NiCu6 (C2/m), (100) surface, 4.1 Å film by r2SCAN → average DOS within approximately ±0.2 eV of the Fermi level 0.440 states/eV per atom
C49 TiSi2 by PBEsol → average DOS within approximately ±0.2 eV of the Fermi level 0.256 states/eV per atom
monoclinic Ru2CSi (No. 4), (100) surface plane, 8.8 Å film by PBEsol → average DOS within approximately ±0.2 eV of the Fermi level 0.523 states/eV per atom
monoclinic Ti-Cu-Al compound Ti3CuAl2 (No. 10), (001) surface plane, 6.8 Å film by LDA → average DOS within approximately ±0.2 eV of the Fermi level 1.396 states/eV per atom, largest single-site spin moment (m_max) 0.000 Bohr magnetons
indium antimonide (InSb), (100)-oriented film, about 14 Å thick, with Bi for the outermost Sb by PBE+D3(BJ) → average DOS within approximately ±0.2 eV of the Fermi level 0.443 states/eV per atom
rhombohedral Sb (No. 166), (0001) surface plane, 14.7 Å film by LDA (remark: doubtful) → average DOS within approximately ±0.2 eV of the Fermi level 0.104 states/eV per atom
In, (10-11)-oriented film, about 12 Å thick by PW91 (remark: doubtful: the k-mesh, or the interpolation on it, may be too coarse) → average DOS within approximately ±0.2 eV of the Fermi level 0.623 states/eV per atom
tetragonal barium cobalt arsenide (BaCo2As2) (No. 139), (101) surface plane, 3.7 Å film by WC → average DOS within approximately ±0.2 eV of the Fermi level 0.993 states/eV per atom, spin polarisation in the vicinity of the Fermi level -57.63 %, largest single-site spin moment (m_max) 0.909 Bohr magnetons
α-Sr2VO4, (001) surface plane, 19.1 Å film by PBE → average DOS within approximately ±0.2 eV of the Fermi level 0.361 states/eV per atom, spin polarisation in the vicinity of the Fermi level 84.53 %, largest single-site spin moment (m_max) 0.834 Bohr magnetons
trigonal Pd-Ni-Bi compound PdNiBi2 (No. 164) by PBEsol → average DOS within approximately ±0.2 eV of the Fermi level 0.605 states/eV per atom, average Fermi velocity 6.444 10⁵ m/s, isotropic shear modulus μ (Hill approximation) 32.30 GPa, E_Hill 87.61 GPa, elastic constant C11 134.4 GPa, elastic constant C12 82.50 GPa
AlB2-type ZrB2 (No. 191) by r2SCAN → average DOS within approximately ±0.2 eV of the Fermi level 0.102 states/eV per atom
zirconium silicide (ZrSi2), (110)-oriented film, about 7 Å thick, with Ti for the outermost Zr by PBEsol (remark: doubtful) → average DOS within approximately ±0.2 eV of the Fermi level 0.403 states/eV per atom